Computed values

(1 1 0) tetragonal Ni$_{3}$Ti$_{5}$ surface (P4/mmm), slab thickness = 6.3 Å
functional: PBEsol
calculated band gap: 0.00 eV

(0 1 0) orthorhombic HfBa$_{2}$OS$_{3}$ surface (Immm), slab thickness = 10.0 Å
functional: PBEsol
ionization potential: 4.45 eV